Calculated properties

At the r²SCAN+rVV10//rev-vdW-DF2 level, CHCHCHC(CH)CHC* on I-precovered Rh(111), 3.0 I nm⁻² (cell cross-section 1.01 nm^2) (remark: the same calculation in rev-vdW-DF2 missed its lab check on clean surfaces; the slab's lower magnetic state isn't used) shows a reaction energy of formation from gaseous CH4 and gaseous H2 of 8.08 eV and an adsorption energy difference from the bare surface (positive if weaker) of 0.84 eV.